Simulation summary

In$_{2}$MnHgF$_{6}$ (Fm$\bar{3}$m, No. 225) by HSE06 -> hole mass (harmonic mean over directions) 1.629 m_e, largest spin moment on one atom 2.718 μB
InGa$_{3}$Al$_{2}$P$_{6}$ (P3m1, No. 156) by PBEsol -> hole mass (harmonic mean over directions) 0.343 m_e, shear modulus (Hill average) 44.53 GPa, Young's modulus (Hill average) 113.0 GPa, elastic constant C11 145.7 GPa, elastic constant C12 54.18 GPa
AgMg$_{2}$GaS$_{4}$ (I$\bar{4}$2m, No. 121) by vdW-DF3-opt2 (remark: doubtful) -> hole mass (harmonic mean over directions) 2.066 m_e
Al$_{6}$P$_{2}$AsSb$_{3}$ (P3m1, No. 156) by r2SCAN -> hole mass (harmonic mean over directions) 0.300 m_e